Computed values

Task: estimate the DFT (PBEsol) result for RuCoAl2 in P4/mmm.
Answer: ΔHf -0.64 eV atom⁻¹

Q: What does DFT (PBEsol) give for VPtGa in P63/mmc (remark: not the ground state; doubtful)?
A: The ΔHf is -0.48 eV atom⁻¹.

Q: What does SevenNet-0 (machine-learned potential) give for Sn3Si3C4Ge2 in Pmm2?
A: The ΔHf is 0.25 eV atom⁻¹.

Q: What does SCAN+rVV10 give for Pt6In8Si in R-3 (remark: doubtful: it includes the strain energy of another functional's geometry)?
A: The ΔHf is -0.61 eV atom⁻¹.